Computed values

At the r²SCAN+rVV10 level, Cl2I2MgRb2 (I4/mmm) shows a bulk modulus of 21 GPa. At the GGA-PBEsol level, MgNiIr (Cmcm) shows a bulk modulus of 176 GPa. According to GGA-PBEsol, ScHfOs2 intermetallic (Fm-3m) has a bulk modulus of 214 GPa. According to r²SCAN+rVV10, silver magnesium gallium telluride (AgMgGaTe3) (Cm) has a bulk modulus of 44 GPa. According to r²SCAN, lithium magnesium tantalum oxide (Li3Mg2TaO6) (C2/m) has a bulk modulus of 116 GPa. According to r²SCAN, GaLuO6SiSr (P21/c) has a bulk modulus of 115 GPa. At the r²SCAN level, ScMg2Ni (Pmmm) shows a bulk modulus of 57 GPa. According to r²SCAN, palladium zinc silicide (Pd9Zn9Si2) (I4mm) has a bulk modulus of 148 GPa.